DFT results

rhombohedral LaAlO3 [R-3c], vacancy of O, in its lowest form at each charge by HSE (remark: rough, as the host's stress is far from linear; not checked against measurements) => pressure coefficient of the energy separation from the VBM up to the (+2/+1) level -6 meV/GPa, rate of change with pressure of E$_{C}$ − E$_{T}$ for the (+2/+1) level -3 meV/GPa